Simulation summary

| Crystal | Space group | Case | Functional | Remark | Result | experimental value |
|---|---|---|---|---|---|---|
| Li2NaTa3O9 | P-3m1 | - | MACE-MPA-0 (machine-learned potential) | - | volume per atom 12.6 Å³ per atom | - |
| Ta-Pt-Ni compound TaPtNi2 | P4/mmm | - | HSE06 hybrid DFT | - | bulk modulus K 255 GPa | - |
| aluminum titanium oxide Al2Ti2O7 | Fd-3m | - | DFT-LDA | - | calculated minimum vertical band gap 0.503 eV | - |
| titanium tantalum chromium nitride TiTaCr2N4 | Pmm2 | at 4.5 GPa | DFT (PBEsol) | doubtful: two programs disagree under PBEsol | extinction coefficient at 589 nm 3.145; extinction coefficient at 193 nm 1.764 | - |
| ilmenite-type SnCdO3 | - | under uniaxial strain of +1.2% in the [1-100] direction | DFT (PBEsol) | - | calculated energy gap 1.04 eV | unstrained SnCdO3 (ilmenite, R-3): band gap = 3.07 eV |
| Ba-Mg-Ga-Sn compound Ba2Mg4GaSn3 | P-4m2 | under uniaxial strain of +0.5% in the [001] direction | DFT (PBEsol) | - | calculated energy gap 0.00 eV | - |
| corundum-type In2O3 | - | under uniaxial strain of -1.5% in the [1-100] direction | r2SCAN meta-GGA | doubtful | direction-averaged hole mass mh (harmonic mean) 1.511 mₑ | - |
| Rh-Al compound RhAl2 | Fm-3m | - | DFT (PBEsol) | - | volume per atom 16.4 Å³ per atom | - |
| Ga2Al2PSb3 | P1 | P1 order with 50% unlike pairs | HSE06 hybrid DFT | - | unit-cell parameter a 5.979 Å; cell length b 5.979 Å; c 7.308 Å; crystal density 4.595 g/cm³; average nearest-neighbor distance 2.495 Å | - |
| cobalt platinum nickel silicide Co2PtNiSi2 | P-4m2 | - | PET-OMat-S (machine-learned potential) | without LO-TO splitting | highest phonon wavenumber at q = 0 (without LO–TO splitting) 412 cm^-1 | - |
| Ni2Ag3 | I4/mmm | - | r2SCAN meta-GGA | - | volume per atom 14.6 Å³ per atom | - |
| niobium boride Nb3B4 | Immm | - | rVV10 | - | DOS within ~0.2 eV of EF 0.297 states/eV per atom | - |
| TiRb2ClBr5 | I4mm | - | DFT (PBEsol) | doubtful | direction-averaged hole mass mh (harmonic mean) 1.035 mₑ | - |
| Mo-Ir-Rh-Ni compound Mo4IrRhNi2 | P4/mmm | - | HSE06 hybrid DFT | - | enthalpy of formation -0.05 eV per atom | - |
| lead lanthanum niobium oxide PbLa2Nb2O9 | I4/mmm | - | HSE06 hybrid DFT | - | calculated energy gap 2.63 eV | - |
| C7H5P | Pc | - | DFT-LDA | - | conduction-band effective mass 2.59 mₑ | - |
| Hf5S2Se6Te2 | P3m1 | biaxially strained by -1.2% in the (0001) plane | v2-sregTM | - | DOS within ~0.4 eV of EF 0.200 states/eV per atom | - |
| W3CrC2N2 | P-6m2 | - | optB86b-vdW | - | enthalpy of formation -0.30 eV per atom | - |
| ZnSnSSe | P3m1 | biaxially strained by +1% in the (0001) plane | LAK | - | conduction-band effective mass 0.57 mₑ | - |
| gold tin phosphide AuSn4P2 | C2/m | - | SevenNet-0 (machine-learned potential) | - | enthalpy of formation -0.08 eV per atom | - |
| Co-Pt compound Co4Pt3 | I4/mmm | - | DFT (PBEsol) | doubtful: the cell is unstable against strain in DFT | bulk modulus K 255 GPa | - |
| TaIr7 | Fm-3m | - | GFN1-xTB (tight binding) | - | bulk modulus K 237 GPa | - |
| Fe-Mn compound FeMn | Pm-3m | - | RPA@PBEsol | doubtful: it includes the strain energy of another functional's geometry | ΔE relative to Pmma 24.61 meV atom⁻¹ | - |
| tellurite (TeO2) | - | biaxially strained by -3% in the (001) plane | rev-vdW-DF2 | - | E_strained − E_unstrained 7.426 meV atom⁻¹; mean in-plane stress σ∥ (positive = tensile) -2.538 GPa | - |